{"formula": "VMnN2", "sg": "R-3m, No. 166", "xc": "DFT (r2SCAN)", "density of states within about 0.2 eV of the Fermi level [states/eV per atom]": 0.556, "mean Fermi velocity [10⁵ m/s]": 3.490, "spin polarisation near the Fermi level [%]": 28.97, "largest spin moment on one atom [μB]": 3.328}
{"formula": "Ag2SiO3 (silver metasilicate)", "sg": "Cmcm, No. 63", "xc": "DFT-PBE", "calculated smallest direct gap [eV]": 1.048}
{"formula": "AgYLiP2", "sg": "Pmmm, No. 47", "xc": "DFT-PBEsol", "lowest optical phonon at the zone centre (negative if imaginary) [cm⁻¹]": 79.27}
{"formula": "MoWS3Se", "sg": "P3m1, No. 156", "case": "-4.5% biaxial strain in the (0001) plane, other dimensions held", "xc": "PBE+D3(BJ)", "energy relative to the unstrained cell [meV/atom]": 69.78, "mean in-plane stress, positive in tension [GPa]": -15.26}